Calculated properties

Task: estimate the r²SCAN+rVV10 result for HfTe3Ti [#11].
Answer: Bader partial charge averaged over Hf sites 1.64 e, Bader partial charge averaged over Ti sites 1.37 e and Bader partial charge averaged over Te sites -1.00 e

Q: What does r2SCAN meta-GGA give for FMo2O7Sc [#13]?
A: The calculated bandgap energy is 2.95 eV.

Q: What does r²SCAN+U give for F6VZr [#225]?
A: The zz component of the Zr electric-field-gradient tensor in its principal axis system is -0.018 ×10²¹ V/m², the zirconium electric field gradient (EFG) asymmetry parameter is 0.00, the magnitude of e²qQ/h at the Zr site is 0.078 MHz, the highest NQR transition frequency for Zr is 0.024 MHz, the zz component of the V electric-field-gradient tensor in its principal axis system is 0.017 ×10²¹ V/m² and the vanadium electric field gradient (EFG) asymmetry parameter is 0.00.

Q: What does r2SCAN meta-GGA give for Mo6TaW5 [#71]?
A: The electronic density of states N(E_F) with SO coupling is 0.42 per eV per atom.

Q: What does r2SCAN meta-GGA give for BNi2Rh4Zr2 [#139]?
A: The local magnetic moment on Ni is 0.15 μB and the local magnetic moment on Rh is 0.05 μB.

Q: What does r2SCAN meta-GGA give for Au3PtY4 [#25]?
A: The real part of the relative permittivity at 633 nm is -7.8 and the Im(ε) at 633 nm is 12.

Q: What does r2SCAN meta-GGA give for EuNi9Si2 [I41/amd]?
A: The nearest-neighbour Ni–Si distance is 2.31 Å and the nearest-neighbour Eu–Ni distance is 3.02 Å.

Task: estimate the r2SCAN meta-GGA result for HfZn4 [#74].
Answer: shortest Zn–Zn bond length 2.47 Å and nearest-neighbour Hf–Zn distance 2.81 Å

Task: estimate the r²SCAN+U result for NaBaCeCl6 [P-31c].
Answer: ΔH_f -2.60 eV/atom

Task: estimate the r2SCAN meta-GGA result for SrAcTcN4 [P21/m].
Answer: zz component of the Tc electric-field-gradient tensor in its principal axis system -5.80 ×10²¹ V/m², technetium electric field gradient (EFG) asymmetry parameter 0.30, magnitude of e²qQ/h at the Tc site 18.1 MHz and highest NQR transition frequency for Tc 2.99 MHz

Q: What does GW (G0W0@r²SCAN) give for VO2 [C2/m]?
A: The calculated bandgap energy is 0.63 eV.
Measurements on VO2 (phase not stated) find a band gap of 0.6 eV (approximate value).

Q: What does r2SCAN meta-GGA give for Cl4H2KRb [#97]?
A: The ΔH_f is -1.44 eV/atom.

Q: What does r²SCAN+rVV10 give for C9H7Br2NO2 [#9]?
A: The m_e* is 5.50 m_0.

Task: estimate the r2SCAN meta-GGA result for SrZn2Ge2 [P4/nmm].
Answer: plasma energy ħω_p 5.19 eV, root-mean-square Fermi velocity 10.3 ×10⁵ m/s, ρ_0λ product 20.8 ×10⁻¹⁶ Ω m², ω_p,min 1.62 eV, largest principal value of ω_p 6.25 eV and product of resistivity and electron mean free path along the most favourable axis 14.7 ×10⁻¹⁶ Ω m²

Task: estimate the r2SCAN meta-GGA result for LaNiAl5 [P4/mmm].
Answer: reflection dip wavelength λ_dip 650 nm and reflectance R(λ_dip) 51 %

Task: estimate the r2SCAN meta-GGA result for HfVO4F [C2/m].
Answer: ΔH_f -3.21 eV/atom

Q: What does r2SCAN meta-GGA give for F3Tl [#62]?
A: The m_e* is 0.32 m_0.

Task: estimate the r2SCAN meta-GGA result for Pb7TeO13 [R3m].
Answer: electron density-of-states effective mass 0.52 m_0, 300 K effective density of conduction-band states N_C 9.4e+18 cm^-3, energy separation to the next conduction band 0.76 eV, effective mass (holes) 3.6 m_0, density-of-states mass m_d* for holes 11 m_0 and hole effective density of states (Nv) at room temperature 9e+20 cm^-3

Task: estimate the r²SCAN+rVV10 result for C9H7N3O [#15].
Answer: effective electron mass in the a direction 2.1 m_0, electron effective mass along b 12 m_0 and effective mass of electrons along the ab-plane normal 13 m_0

Task: estimate the HSE06 hybrid DFT result for C12H14N2O6S [#15].
Answer: calculated bandgap energy 4.91 eV

Task: estimate the r2SCAN meta-GGA result for Pd6Si [#63].
Answer: optical absorption per unit volume of a small spherical particle in water between 400 and 700 nm 16 μm²/μm³ and optical absorption per unit volume of a small spherical particle in water between 700 and 1350 nm 4.2 μm²/μm³

Q: What does r2SCAN meta-GGA give for AgIn4PtSr2 [#38]?
A: The ΔH_f is -0.61 eV/atom.

Task: estimate the r2SCAN meta-GGA result for AuNb4Ta3 [#47] (remark: metallic, and in good metals electrons carry most of the heat).
Answer: bulk modulus divided by modulus of rigidity 3.45, longitudinal sound velocity 4.54 km s⁻¹, transverse speed of sound 2.08 km s⁻¹, mean sound velocity v_m 2.34 km s⁻¹, Debye temperature 267 K and minimum lattice thermal conductivity κ_min 0.71 W/(m K)

Task: estimate the r2SCAN meta-GGA result for Ir2SnZr [#194].
Answer: bulk modulus B 202 GPa

Q: What does r²SCAN shifted to the HSE06 gap give for LaGdCu2O4 [P-3m1]?
A: The zero-frequency electronic refractive index is 2.07, the electronic dielectric constant is 4.27, the n(589 nm) is 2.15, the birefringence Δn at long wavelengths is 0.124, the birefringence at a wavelength of 589 nm is 0.159 and the Abbe number (ν_d) is 16.

Q: What does r²SCAN+rVV10 give for SbSe2Y3 [#164]?
A: The optical absorption per unit volume of a small spherical particle in water between 400 and 700 nm is 19 μm²/μm³ and the optical absorption per unit volume of a small spherical particle in water between 700 and 1350 nm is 20 μm²/μm³.

Task: estimate the r²SCAN+rVV10 result for GdInSeTe [#160].
Answer: largest local spin moment inside an integration sphere 7.00 μB

Q: What does r2SCAN meta-GGA give for AgSn2 [#139]?
A: The reflectance at a wavelength of 450 nm is 80 %, the reflectance at a wavelength of 550 nm is 83 %, the reflectance at a wavelength of 633 nm is 83 % and the reflectance at a wavelength of 650 nm is 82 %.

Task: estimate the r2SCAN meta-GGA result for Al4Au3InLa2 [#115].
Answer: reflection dip wavelength λ_dip 600 nm and reflectance R(λ_dip) 49 %

Task: estimate the r²SCAN+rVV10 result for C28H18Eu2N4O16S2 [#2].
Answer: calculated bandgap energy 0.00 eV

Task: estimate the r2SCAN meta-GGA result for Ge2MgRh2 [#139].
Answer: plasma energy ħω_p 4.74 eV, root-mean-square Fermi velocity 6.57 ×10⁵ m/s, ρ_0λ product 14.8 ×10⁻¹⁶ Ω m², ω_p,min 4.26 eV, largest principal value of ω_p 5.58 eV and product of resistivity and electron mean free path along the most favourable axis 11.1 ×10⁻¹⁶ Ω m²

Task: estimate the r²SCAN+rVV10 result for C9H16O5Si2 [#15].
Answer: ΔH_f -0.58 eV/atom